DFT results

- Sc3BSn in Pm-3m, +1% uniaxial strain along [111]: DFT-PBEsol lattice parameter along the a axis 4.609 angstrom, D_calc 4.485 g/cm^3, mean nearest-neighbour distance 2.493 angstrom, shortest B nearest-neighbour distance 2.304 angstrom, largest B–ligand distance in the first coordination shell 2.304 angstrom, mean lateral strain ε_lat -0.220 % [measured: unstrained Sc3BSn (antiperovskite, Pm-3m): a = 4.571 Å]
- K2SnGeCl6 in Pm, +0.75% biaxial strain in the (100) plane: DFT (LDA) electron band mass 0.83 mₑ